First-principles data

When interstitially incorporated H close to where an amorphous SiO₂ film meets a single layer of MoS₂ (0.4 Å inside 1L MoS₂ from interface #1, 1 O neighbours at charge +1, 1 S neighbours at charge -1) is calculated with TASK (remark: one site in one model; its depth differs with its charge; the same calculation in HSE06 missed its lab check), the energy separation from the monolayer MoS₂ VBM up to the (+1/0) transition level is 1.36 eV. We ran TASK on an O vacancy with 2 La in place of 2 Hf beside it near the interface of amorphous HfO2 on monolayer MoS2 (d_int = 1.1 Å (in a-HfO₂, from interface #1)) (remark: one site in one model; one charge is only metastable; the defect moves or rebonds away from this site; a nearby site is lower; a lower state of another sort isn't counted; includes a wider rearrangement of the stack; involves a charge at which the stack's own anions bond to each other; the same calculation in HSE06 missed its lab check) and found that its energy separation from the monolayer MoS₂ VBM up to the (+2/+1) transition level is -0.40 eV.